First-principles data

Within ωB97M-V//r²SCAN+rVV10 with a CCSD(T) cluster correction, the reaction O-H* + O-SiH2Me* → (O)2SiHMe* + H2 (later ligand exchange; following O-H* + SiH3Me → O-SiH2Me* + H2; the grafted Si is bonded to one O of the surface) on amorphous SiO2 with a surface OH concentration of 4.1 per nm² (1.45 nm² slab cell) (remark: r2SCAN+rVV10 missed its lab check on barriers; one patch of a glass that a learned potential made) is found to have a forward activation energy of 1.63 eV and a ΔE‡_rev (adsorbed products) of 2.44 eV.